Calculated properties

| Crystal | Symmetry | System | Method | Remark | Result |
|---|---|---|---|---|---|
| Ag5In | P-62m | - | PET-OMAD-S (machine-learned potential) | - | cell volume per atom 17 Å^3/atom |
| ZnGa2SiAs4 | I-42m | +2% biaxial strain in the (100) plane, other dimensions held | HSE06 | - | calculated lowest direct bandgap 1.281 eV; total energy per atom referenced to zero strain 9.030 meV/atom; half-trace of the in-plane stress tensor (compression negative) 3.100 GPa |
| Ag2CuNbTe4 | P-42m | - | r2SCAN | - | formation energy per atom -0.3 eV atom⁻¹ |
| ordered W0.75Mo0.25Se2 | P-6m2 | -2.4% isotropic strain within the (0001) plane | rVV10 | - | wavenumber of the lowest-lying optical phonon at the Brillouin zone centre (negative if imaginary) 14.91 cm^-1 |
| Ce2O2Te | P-3m1 | - | MACE-MPA-0 (machine-learned potential) | - | formation energy per atom -2.9 eV atom⁻¹ |
| CaScAs | P4/nmm | - | PBEsol | - | wavenumber of the lowest-lying optical phonon at the Brillouin zone centre (negative if imaginary) 108.4 cm^-1 |
| ordered In0.4Ga0.6P0.8As0.2 | R3m | - | HSE12s | - | average electron effective mass 0.13 m_0 |
| MgPtCuTl | F-43m | - | PET-OMAD-S (machine-learned potential) | - | cell volume per atom 17 Å^3/atom |
| GeSi2 | I4_1/amd | - | PBEsol | - | cell volume per atom 21 Å^3/atom |
| Mn2CoAl | F-43m | +1.5% biaxial strain in the (110) plane | r2SCAN | doubtful: the run may have ended in a false, metastable or unconverged electronic or spin state | calculated density 6.192 g/cc; ⟨d_NN⟩ 2.547 angstrom; minimum distance from Mn to its nearest neighbors 2.542 angstrom; maximum first-shell bond length around manganese 2.606 angstrom |
| CaMgSe2 | R3m | - | PBEsol on HSE06 bands + SOC | - | 300 K electron mobility averaged over x, y and z 21.13 cm² V⁻¹ s⁻¹; basal-plane electron mobility at room temperature 25.95 cm² V⁻¹ s⁻¹; μ_e along c at room temperature 11.51 cm² V⁻¹ s⁻¹; directionally averaged hole mobility at room temperature 27.71 cm² V⁻¹ s⁻¹; basal-plane hole mobility at room temperature 12.86 cm² V⁻¹ s⁻¹; hole mobility parallel to c at room temperature 57.39 cm² V⁻¹ s⁻¹ |
| InGa5BAs7 | R3m | +3% uniaxial strain along [0001] | PET-OMAD-S+D3(BJ) (machine-learned potential) | - | cell volume per atom 22 Å^3/atom |